First-principles data

| Crystal | System | Theory | Perpendicular kinetic energy E⊥ of Ti at 9.01 fs [eV] | Perpendicular kinetic energy E⊥ of Ti at 18.96 fs [eV] | Perpendicular kinetic energy E⊥ of Ti at 28.37 fs [eV] | Perpendicular kinetic energy E⊥ of Ti at 42.15 fs [eV] | Perpendicular kinetic energy E⊥ of Ti at 58.84 fs [eV] | Perpendicular kinetic energy E⊥ of Ti at 81.29 fs [eV] |
|---|---|---|---|---|---|---|---|---|
| initially bare TiN(100), then modified (N replaced by O: 1.4 per nm²) | recoil ejection of Ti from the surface, kick along the outward normal to the Ti atom, which has 4 Ti-N and 1 Ti-O bonds to the surface and lies 0.20 Å below the highest atom, 0.71 nm² cell at 0 K, one trajectory after a recoil of 8.854 eV | r2SCAN molecular dynamics | 7.89 | 6.38 | 4.66 | 2.81 | 1.67 | 1.06 |